Within r2SCAN meta-GGA, triclinic As3BiIn12P6Sb2 (space group P1, no. 1) (remark: doubtful: it includes the strain energy of another functional's geometry) is found to have an enthalpy of mixing ΔH_mix from the Cm end members In4P2AsSb and In4P2AsBi of 0.349 meV atom⁻¹.